| Crystal | Symmetry | Case | Theory | Result |
|---|---|---|---|---|
| Ge2SeTe | Cm | (010) face, 4.0-Å-thick slab | PET-MAD-S 1.6 (machine-learned potential) | surface energy σ 0.23 J/m^2 |
| LaAg2Al3 | P6/mmm | Hf dopant on a La site, sublattice concentration 1/9 | PET-OMAD-S (machine-learned potential) | substitutional energy 1.79 eV |